{"formula": "C–Si bond cleavage in chemisorbed SiC, leaving C and Si adatoms on Mo(321)", "xc": "RPBE//rev-vdW-DF2", "remark": "not checked against measurements", "ΔE_r (each adsorbed species calculated separately) [eV]": 0.04}
{"formula": "α-cristobalite SiO2(101) with 4.9 single silanols per nm²", "case": "reaction O-Ta(NMe2)4* + H → O-Ta(NMe2)3* + HNMe2 (ligand's removal by a hydrogen atom; following O-H* + Ta(NMe2)5 → O-Ta(NMe2)4* + HNMe2; the grafted Ta is bonded to one O of the surface), 1.63 nm² cell", "xc": "rev-vdW-DF2//r2SCAN+rVV10", "remark": "not checked against measurements; other bonds change too", "net reaction energy including product desorption, from separated reactants to separated products [eV]": -1.02, "energy change from separated reactants to products still adsorbed on the surface [eV]": -1.78, "energy of desorption of the gaseous product [eV]": 0.76}
{"formula": "the reaction Al(N(CH3)2)2Cl* → Al(N(CH3)2)2* + Cl* on Al/Rh-terminated RhAl(110)", "xc": "r2SCAN+rVV10//rev-vdW-DF2", "remark": "this method puts whole depositions too far uphill", "ΔE_r (each adsorbed species calculated separately) [eV]": 0.13}
{"formula": "surface reaction CH₃CHC* → CH₂CHC* + H* on the Si-terminated PtSi(011) surface (axes b < a < c)", "xc": "optB88-vdW//rev-vdW-DF2", "remark": "not checked against measurements; the surface itself rearranges", "ΔE_r (each adsorbed species calculated separately) [eV]": -0.26}
{"formula": "otherwise bare Si₀.₅Ge₀.₅(001)-2×1 surface, biaxially strained by −2.0% to match the in-plane lattice of Si", "case": "reaction H* + H* → H2(g) (recombinative desorption) at neighbouring atoms of two dimers in one row (Ge-H and Ge-H), 2.36 nm² cell", "xc": "rev-vdW-DF2//r2SCAN+rVV10", "remark": "not checked against measurements; a state with two lone dangling bonds may have a lower, spin-polarized form; one random arrangement of the alloy", "ΔE to the non-interacting products (reaction energy) [eV]": 0.64, "ΔE_rxn (adsorbed products, before desorption) [eV]": 0.58, "energy of desorption of the gaseous product [eV]": 0.07}
{"formula": "surface reaction Co(CH₂CHCH₂)(CO)₃* + H* → Co(CO)₃* + CH₃CHCH₂* on the Si-terminated CoSi₂(111) surface", "xc": "rev-vdW-DF2", "remark": "this method puts whole depositions too far uphill; an adsorbed state has a lower form, perhaps behind a barrier", "ΔE_r (each adsorbed species calculated separately) [eV]": -1.55}
{"formula": "Si(100)-(2×1), with one H on each dimer atom", "case": "reaction Si-H* + Si2H6 → Si-SiH3* + SiH4, 1.18 nm² cell", "xc": "ωB97M-V//r2SCAN+rVV10 with a CCSD(T) cluster correction", "remark": "not checked against measurements", "reaction energy from the separated reactants to the adsorbed products [eV]": -0.55, "net reaction energy with reactants and products at infinite separation [eV]": -0.34, "energy required to desorb the gaseous product [eV]": 0.21}
{"formula": "SiCl₂OC(CH₃)(CHC(CH₃)(O))(a) → acac(a) + SiCl₂(a) on CoSi (100) with Co/Si termination", "case": "acac: acetylacetonate", "xc": "optB88-vdW//rev-vdW-DF2", "remark": "not checked against measurements", "ΔE_r (each adsorbed species calculated separately) [eV]": 0.80}
{"formula": "hydroxylated rutile SnO₂(110) (4.7 terminal OH nm⁻², 4.7 bridging OH nm⁻²)", "case": "reaction O-H* + O-GaMe2* → (O)2GaMe* + CH4 (later ligand exchange; following O-H* + GaMe3 → O-GaMe2* + CH4; the grafted Ga is bonded to one O and one OH of the surface), 1.29 nm² cell", "xc": "ωB97M-V//r2SCAN+rVV10", "remark": "not checked against measurements; other bonds change too; sensitive to the slab's thickness", "ΔE to the non-interacting products (reaction energy) [eV]": 0.79, "ΔE_rxn (adsorbed products, before desorption) [eV]": 0.72, "energy of desorption of the gaseous product [eV]": 0.07}
{"formula": "amorphous Si₃N₄, surface groups: 4.3 NH₂/nm² + 4.3 NH/nm²", "case": "reaction [C6H4N3]* + Mo(CO)6 → [C6H4N3]Mo(CO)5* + CO at a full inhibitor layer of benzotriazole (bound by benzotriazole + NH2* → C6H4N3* + NH3; 3.4 per nm²), less one molecule per cell,, 1.16 nm² cell", "xc": "HSE06-D3(BJ)//r2SCAN+rVV10", "remark": "not checked against measurements; its edge-sharing tetrahedra may be unusually reactive; one patch of a glass that a learned potential made; the separated products may be too high; the slab has a lower form", "net reaction energy with reactants and products at infinite separation [eV]": 0.49}
{"formula": "the reaction CH2NH* → CHNH* + H* on Al-terminated Al3Ta(110)", "xc": "optB88-vdW//rev-vdW-DF2", "remark": "not checked against measurements", "ΔE_r (each adsorbed species calculated separately) [eV]": 0.61}
{"formula": "CHOH* → CH* + OH* on Ru/Si-terminated RuSi(110) with the CsCl structure", "xc": "RPBE//rev-vdW-DF2", "remark": "not checked against measurements", "ΔE_r (each adsorbed species calculated separately) [eV]": -0.35}
{"formula": "amorphous HfO2 with 6.7 OH per nm²", "case": "reaction O-H* + HfCp(NMe2)3 → O-Hf(C5H5)(NMe2)2* + HNMe2 (HfCp(NMe2)3 = (cyclopentadienyl)tris(dimethylamido)hafnium) at a full inhibitor layer of benzenethiol (bound by PhSH + OH* → C6H5S* + H2O; 4.2 per nm²), less one molecule per cell,, 1.19 nm² cell", "xc": "optB88-vdW//r2SCAN+rVV10", "remark": "not checked against measurements; a surface atom is drawn up, over an unknown barrier; one patch of a glass that a learned potential made", "reaction energy from the separated reactants to the adsorbed products [eV]": -0.99, "net reaction energy with reactants and products at infinite separation [eV]": -0.42}
{"formula": "cyclo[C(CHC)CHCHCHCHCH]* + O* → cyclo[C(CHC)CHCCHCHCH]* + OH* on Ru(0001)", "xc": "RPBE//rev-vdW-DF2", "remark": "not checked against measurements", "ΔE_r (each adsorbed species calculated separately) [eV]": 1.04}
{"formula": "TiN (100), bare", "case": "reaction imidazole → C3H3N2* + H* (by C-H scission, with the H going to the surface's N), 1.16 nm² cell", "xc": "r2SCAN+rVV10", "remark": "not checked against measurements; its electronic state is in doubt", "reaction energy from the separated reactants to the adsorbed products [eV]": -0.42}
{"formula": "fluorinated monoclinic ZrO2(-111), with 18.0 F per nm²", "case": "etch step *ZrF4 + HCl(g) → *ZrF4-Cl + H (on 1 O) (HCl splitting its H-Cl bond), at a site with one Zr that starts bonded to O at 1.97, O at 1.99, O at 2.24, F at 2.02, F at 2.07, F at 2.16 and F at 2.36 Å, 1.33 nm² cell", "xc": "r2SCAN+rVV10", "remark": "not checked against measurements; the product is barely a minimum; the surface is metastable, as it has a lower form", "E(product) − E(separated reactants) [eV]": 1.02}
{"formula": "H* + Ti(CH₃)Cl₃* → CH₄* + TiCl₃* on Si-terminated C54-structured TiSi₂(111)", "xc": "r2SCAN+rVV10//rev-vdW-DF2", "remark": "this method puts whole depositions too far uphill", "ΔE_r (each adsorbed species calculated separately) [eV]": -0.42}
{"formula": "splitting of chemisorbed CH₃O into adsorbed HCHO and a hydrogen adatom on Si-terminated NiSi₂(111)", "xc": "rev-vdW-DF2", "remark": "not checked against measurements", "ΔE_r (each adsorbed species calculated separately) [eV]": 0.73}
{"formula": "reaction HI* → H* + I* on Al/Ni-terminated NiAl(110) precovered with 10.7 O per nm²", "case": "0.94 nm² cell", "xc": "rev-vdW-DF2", "remark": "not checked against measurements; the surface itself rearranges; an adsorbed state may be short-lived", "ΔE_r (each adsorbed species calculated separately) [eV]": -1.34}
{"formula": "the reaction Rh(acac)* + O* → Rh(CH3C(O)CHC(CH2)O)* + OH* on Rh(211)", "case": "acac: acetylacetonate", "xc": "optB88-vdW//rev-vdW-DF2", "remark": "this method puts whole depositions too far uphill", "ΔE_r (each adsorbed species calculated separately) [eV]": -0.64}
{"formula": "Cu(CH₃C(O)CHC(CH₂)O)* → Cu* + CH₃C(O)CHC(CH₂)O* on Cu(111)", "xc": "rev-vdW-DF2", "remark": "this method puts whole depositions too far uphill", "ΔE_r (each adsorbed species calculated separately) [eV]": 0.41}
{"formula": "amorphous MoO₃ surface bearing 4.1 OH groups per square nanometer, a model of the native oxide on Mo metal", "case": "reaction [C2H5O]* + MoCl5 → Cl* + [C2H5O]MoCl4 at a full inhibitor layer of ethanol (bound by EtOH + OH* → C2H5O* + H2O; 3.4 per nm²), 1.46 nm² cell", "xc": "optB88-vdW//r2SCAN+rVV10", "remark": "not checked against measurements; in the adsorbed product the ligand only bridges to the surface; one patch of a glass that a learned potential made", "reaction energy from the separated reactants to the adsorbed products [eV]": -1.13}
{"formula": "a-SiCN:H with 39 at.% H (modeled as Si₃₆N₂₂C₂₈H₅₄)", "case": "reaction Si-C + HF → Si-F + H-C of one molecule with one Si-C bond, at one 1.85 Å bond picked as typical, with the attacked Si bonded to 1 H, 1 N and 2 C, and the leaving C to 1 H and 3 Si at angles of 106°, 110° and 116° to the bond", "xc": "r2SCAN+rVV10", "remark": "this method missed its lab check on reaction energies; the glass is a bond-switching model", "E(product) − E(empty glass) − E(free molecule) [eV]": 0.14}
{"formula": "the reaction CH3CH* → CH2CH* + H* on Ni(111)", "xc": "r2SCAN+rVV10//rev-vdW-DF2", "remark": "not checked against measurements", "ΔE_r (each adsorbed species calculated separately) [eV]": -0.13}
{"formula": "SiI₃N(C(CH₃)(NCH₃))(CH₃)* → Me-amd* + SiI₃* on the Ni/Si-terminated NiSi(111) surface", "case": "Me-amd: N,N'-dimethylacetamidinate", "xc": "optB88-vdW//rev-vdW-DF2", "remark": "not checked against measurements; a lower, chelated state may have been missed", "ΔE_r (each adsorbed species calculated separately) [eV]": -1.90}
{"formula": "bare amorphous Al2O3", "case": "reaction Hf(NEtMe)4 → Hf(NEtMe)3* + NEtMe* (Hf(NEtMe)4 = tetrakis(ethylmethylamido)hafnium), 1.11 nm² cell", "xc": "r2SCAN+rVV10", "remark": "not checked against measurements; one patch of a glass that a learned potential made", "reaction energy from the separated reactants to the adsorbed products [eV]": -3.34}
{"formula": "the reaction Ta((CH3)3CNH)(NH3)* → Ta((CH3)3CNH)(NH2)* + H* on N-terminated ε-TaN(10-11)", "xc": "optB88-vdW//rev-vdW-DF2", "remark": "this method puts whole depositions too far uphill", "ΔE_r (each adsorbed species calculated separately) [eV]": -1.52}
{"formula": "elementary step CH₃O* + * → CH₃* + O* on tetragonal MoSi₂(112) with Si termination", "xc": "rev-vdW-DF2", "remark": "not checked against measurements", "ΔE_r (each adsorbed species calculated separately) [eV]": -0.94}
{"formula": "amorphous SiOCN network in which 11% of the atoms are hydrogen (simulation cell Si₄₀O₄₀N₁₈C₁₀H₁₄)", "case": "reaction Si-C + NH3 → Si-NH2 + H-C of one molecule with one Si-C bond, at one 1.88 Å bond picked as typical, with the attacked Si bonded to 2 O, 1 N and 1 C, and the leaving C to 2 H and 2 Si at angles of 106°, 106° and 129° to the bond", "xc": "PBE0-D3(BJ) on r2SCAN+rVV10 geometries", "remark": "the same calculation in r2SCAN+rVV10 missed its lab check on reaction energies; the glass is a bond-switching model", "E(product) − E(empty glass) − E(free molecule) [eV]": 0.80}
{"formula": "the reaction SiH3* → SiH2* + H* on Si-terminated tetragonal WSi2(112)", "xc": "r2SCAN+rVV10//rev-vdW-DF2", "remark": "not checked against measurements", "ΔE_r (each adsorbed species calculated separately) [eV]": -0.56}
{"formula": "dissociation of adsorbed CH₂CH₂I into adsorbed C₂H₄ and I on Ir(111)", "xc": "rev-vdW-DF2", "remark": "not checked against measurements", "ΔE_r (each adsorbed species calculated separately) [eV]": -1.45}
{"formula": "Ta(CO)₃* dissociation to Ta(CO)₂* + CO* on TaSi₂(101̄2)-Si", "xc": "r2SCAN+rVV10//rev-vdW-DF2", "remark": "this method puts whole depositions too far uphill", "ΔE_r (each adsorbed species calculated separately) [eV]": 0.00}